Calculated properties

| Formula | System | Theory | Remark | Initial-state Zn 1s binding-energy shift (relative to its element's mean in the defect-free film) [eV] | Initial-state Zn 1s binding-energy shift (relative to the same atom without the defect) [eV] |
|---|---|---|---|---|---|
| a-InGaZnO4 (cooling rate 270 K/ps) | Zn atom (bonded to 3 O; to 4 O without the defect; 2.68 Å from the defect) at an O vacancy (charge +2; the missing O was bonded to 1 In and 2 Zn; nearest metals Zn at 2.6 Å, Zn at 2.7 Å, In at 3.1 Å, Zn at 3.5 Å and Ga at 3.6 Å) | r2SCAN | not checked against measurements; a learned potential made the glass; includes a lasting rearrangement of the glass; without the cell's charged background, about 0.2 eV higher per unit of positive charge; with the core hole its sign may differ | 0.84 | 0.76 |